Calculated properties

[HSE06] an In vacancy near the interface of HfO2 on In-terminated InAs(001), 6.7 Å into the InAs from interface 2, the lower cation-terminated (001) face of InAs against HfO2, at a site bonded to 4 As (remark: one site in one model; a metastable level; a broken-symmetry spin state; this method missed its lab check): ε_vert(-1→-2) − E_VBM(InAs) = 0.59 eV, relaxation energy after the vertical transition from charge -1 to -2 = 0.37 eV, ε_vert(-2→-1) − E_VBM(InAs) = 0.02 eV, relaxation energy after the vertical transition from charge -2 to -1 = 0.19 eV, mass-weighted distortion ΔQ (-1/-2) = 5.5 amu^½ Å